Simulation summary

GaIn3TeSeS2 (Pm, No. 6) by LDA -> effective mass of electrons 0.30 m₀
BeZn4S5 (R3m) by r2SCAN -> effective mass of electrons 0.22 m₀
Ag2HgSiS3Se (Cm) by r2SCAN -> effective mass of electrons 0.18 m₀
CoAsO4 (C2/m, No. 12) by rVV10 -> effective mass of electrons 1.03 m₀
SnTiHf2S8 (C2/m, No. 12), two-dimensional (2D) nanosheet, 2-layer by r2SCAN+D3(BJ) -> effective mass of electrons 0.43 m₀
HfCa6O8 (Fm-3m, No. 225) by mBJ -> effective mass of electrons 0.86 m₀
Sr6AlGa3As8 (P1) by PBEsol -> effective mass of electrons 0.32 m₀
InTlYRbI6 (R3, No. 146) by LDA (remark: doubtful) -> effective mass of electrons 1.51 m₀